Calculated properties

Compound & Space group & Case & Theory & Result \\
\hline
Cu$_{2}$Ga$_{2}$TaSe$_{5}$ & #1 & - & r2SCAN+rVV10 & ρ 6.58 g/cm³; E$_{hull}$ (compound itself excluded from the hull) 66 meV per atom; cohesive energy of the solid 4.19 eV/atom; electronic DOS g(E$_{F}$) 0.23 per eV per atom \\
SrRh$_{5}$Ge$_{3}$ & #62 & nonmagnetic calculation & r²SCAN & cell volume per atom 16.3 Å³ per atom \\